Computed values

monoclinic zirconium cobalt palladium phosphide Zr4CoPdP2 [#6] by GGA-PBEsol => formation enthalpy -1.0 eV per atom
monoclinic Ni-Au-Ag-Pb compound Ni2AuAgPb4 [#10] by HSE06 hybrid DFT => formation enthalpy 0.0 eV per atom
tetragonal Ta-Cr-Ir compound TaCrIr6 [#123] by DFT-LDA => formation enthalpy -0.4 eV per atom
trigonal tungsten vanadium tin selenide W2VSnSe8 [#156] by rMS-RPBEl (remark: doubtful: it includes the strain energy of another functional's geometry) => formation enthalpy -0.2 eV per atom
W3NbSe8 [P-6m2] by HSE06+D3(BJ) (remark: doubtful: it includes the strain energy of another functional's geometry) => formation enthalpy -0.7 eV per atom
orthorhombic lead tin mercury selenide PbSn2HgSe4 [#74], Imma-ordered, unlike-pair fraction 62% by DFT-LDA (remark: doubtful: it includes the strain energy of another functional's geometry) => formation enthalpy -0.3 eV per atom
monoclinic rubidium indium phosphide RbInP [#12] by DFT-LDA => formation enthalpy -0.5 eV per atom
W2Ir3Co3 [Pm] by MS2 (remark: doubtful: it includes the strain energy of another functional's geometry) => formation enthalpy -0.2 eV per atom
trigonal Lu3Cu3SeS5 [#157] by r²SCAN+D3(BJ) (remark: doubtful: it includes the strain energy of another functional's geometry) => formation enthalpy -1.6 eV per atom
Ge5S2Se2Te [C2/m] by SCAN+rVV10 (remark: doubtful: it includes the strain energy of another functional's geometry) => formation enthalpy -0.1 eV per atom
trigonal Ru-Ni-Cu compound Ru4NiCu5 [#156] by HSE06 hybrid DFT (remark: doubtful: it includes the strain energy of another functional's geometry) => formation enthalpy 0.2 eV per atom
monoclinic AgZrPO5 [#15] by r2SCAN meta-GGA => formation enthalpy -2.6 eV per atom
MnNiAl2 [P4/mmm] by HSE06 hybrid DFT (remark: doubtful) => formation enthalpy -0.4 eV per atom
ScBi3Sb2S9 [P3m1] by r²SCAN+D3(BJ) => formation enthalpy -0.7 eV per atom
cubic zinc nitride Zn4N [#221] by r2SCAN meta-GGA => formation enthalpy 0.4 eV per atom
SnSe [F-43m] by DFT-LDA (remark: doubtful: it includes the strain energy of another functional's geometry) => formation enthalpy -0.1 eV per atom [experiment: SnSe (SOL-B): formation enthalpy = -22.6 kcal/mol (298 K)]
monoclinic Cd3HfSe2Br6 [#14] by GGA-PBEsol => formation enthalpy -1.0 eV per atom
rhombohedral cesium scandium oxide CsScO2 [#166] by GGA-PBEsol => formation enthalpy -2.7 eV per atom
rhombohedral lanthanum copper sulfide LaCuS3 [#167] by GGA-PBEsol => formation enthalpy -1.1 eV per atom
orthorhombic hafnium iron silicide Hf2FeSi [#59] by HSE06 hybrid DFT (remark: doubtful) => formation enthalpy -0.5 eV per atom
In2TeSe [P63mc] by vdW-DF2 => formation enthalpy -0.4 eV per atom
Sc2RuNi [Fm-3m] by DFT-LDA (remark: doubtful: it includes the strain energy of another functional's geometry) => formation enthalpy -0.6 eV per atom
tetragonal Ba4SbTe2Br [#139] by HSE06 hybrid DFT => formation enthalpy -1.9 eV per atom
orthorhombic Nb-Rh compound NbRh [#51] by HSE06 hybrid DFT => formation enthalpy -0.5 eV per atom
monoclinic Ge6Se5Te [#12] by MACE-MPA-0 (machine-learned potential) => formation enthalpy -0.2 eV per atom
orthorhombic lithium mercury indium sulfide LiHg2InS4 [#31] by MACE-MPA-0+D3(BJ) (machine-learned potential) => formation enthalpy -0.6 eV per atom
orthorhombic zirconium zinc phosphide Zr3ZnP [#63] by r2SCAN meta-GGA (remark: doubtful: it relaxed to a cell whose proportions differ from the given one's by over 8%) => formation enthalpy -0.7 eV per atom
rhombohedral titanium niobium carbide Ti2Nb2C3 [#166] by MACE-MPA-0 (machine-learned potential) => formation enthalpy -0.7 eV per atom
trigonal Ta2CN [#156] by GGA-PBEsol => formation enthalpy -0.4 eV per atom
trigonal lead tin zinc telluride PbSnZn2Te4 [#156] by DFT-LDA => formation enthalpy -0.2 eV per atom
monoclinic SrLaAsSe [#5] by GGA-PBEsol => formation enthalpy -1.7 eV per atom
Ge2SeTe [P21/m] by rev-vdW-DF2 => formation enthalpy -0.2 eV per atom